DFT results

GAM gives the neutral Fe vacancy in orthorhombic UFeSi [Pnma] (24-atom supercell) (remark: doubtful) a D(E) averaged from about 0.4 eV below to about 0.4 eV above EF of 1.399 states/eV per atom, a spin polarization around the Fermi energy of 40.75 %, a total spin magnetic moment of the cell of 8.982 Bohr magnetons and a largest atomic spin magnetic moment of 2.098 Bohr magnetons.
r²SCAN+rVV10 gives orthorhombic FeNi3B2 [Fmm2] a D(E) averaged from about 0.4 eV below to about 0.4 eV above EF of 0.674 states/eV per atom, a spin polarization around the Fermi energy of -39.29 % and a largest atomic spin magnetic moment of 2.496 Bohr magnetons.
r2SCAN gives vanadium substituting for Cr in cubic Cr4AgZnS8 [F-43m] (x_V = 12.5%) a D(E) averaged from about 0.4 eV below to about 0.4 eV above EF of 0.270 states/eV per atom, a spin polarization around the Fermi energy of 76.32 %, a total spin magnetic moment of the cell of 21.02 Bohr magnetons and a largest atomic spin magnetic moment of 2.795 Bohr magnetons.
SG4 gives a neutral Mo-on-Ru antisite (next to 3 Mo, 8 Ru and 1 W) in WMoRu6 [P-3m1] (48-atom cell) a D(E) averaged from about 0.4 eV below to about 0.4 eV above EF of 0.976 states/eV per atom.
PBEsol gives Sr2Pd3AgBi4 [P-4m2] a D(E) averaged from about 0.4 eV below to about 0.4 eV above EF of 0.430 states/eV per atom.
rSCAN predicts that orthorhombic CrB4 [Immm] has a D(E) averaged from about 0.4 eV below to about 0.4 eV above EF of 0.128 states/eV per atom.
rVV10 gives a neutral Se vacancy (site 2 of 6) in NbWSe3Te [P3m1] (48-atom cell) a D(E) averaged from about 0.4 eV below to about 0.4 eV above EF of 0.568 states/eV per atom.
r2SCAN predicts that tetragonal TiAgAl2 [P4/mmm] has a D(E) averaged from about 0.4 eV below to about 0.4 eV above EF of 0.459 states/eV per atom.
r2SCAN predicts that Ti2WCo3Ge3 [Amm2] has a D(E) averaged from about 0.4 eV below to about 0.4 eV above EF of 0.638 states/eV per atom, a spin polarization around the Fermi energy of -4.56 % and a largest atomic spin magnetic moment of 0.951 Bohr magnetons.
optPBE-vdW predicts that Ga substituting for Ge in hexagonal Mg4Ir2GeSi [P-6m2] (1 out of 4) has a D(E) averaged from about 0.4 eV below to about 0.4 eV above EF of 0.345 states/eV per atom.
r2SCAN predicts that orthorhombic VCr3 [Cmcm] has a D(E) averaged from about 0.4 eV below to about 0.4 eV above EF of 0.583 states/eV per atom.
LDA predicts that Pb substituting for Y in cubic YB6 [Pm-3m] (1 out of 8) has a D(E) averaged from about 0.4 eV below to about 0.4 eV above EF of 0.126 states/eV per atom.
r²SCAN+D3(BJ) predicts that Cl substituting for Se (site 5 of 5) in trigonal Hf3TiSe5Te3 [P3m1] (x_Cl = 5%) has a D(E) averaged from about 0.4 eV below to about 0.4 eV above EF of 0.332 states/eV per atom.
HSE06 gives C substituting for N (next to 4 Ti and 2 W) in tetragonal Ti2W2N3 [I4/mmm] (1 out of 15) a D(E) averaged from about 0.4 eV below to about 0.4 eV above EF of 0.275 states/eV per atom.
r²SCAN+rVV10 predicts that Br substituting for O (site 1 of 3) in tetragonal Ba2YFe3O8 [P4/mmm] (x_Br = 6.25%) (remark: not the ground state) has a D(E) averaged from about 0.4 eV below to about 0.4 eV above EF of 0.095 states/eV per atom, a spin polarization around the Fermi energy of -25.24 %, a total spin magnetic moment of the cell of 28.55 Bohr magnetons and a largest atomic spin magnetic moment of 3.817 Bohr magnetons.
HSE06 gives tetragonal Au6Ag [P4/mmm] a D(E) averaged from about 0.4 eV below to about 0.4 eV above EF of 0.207 states/eV per atom.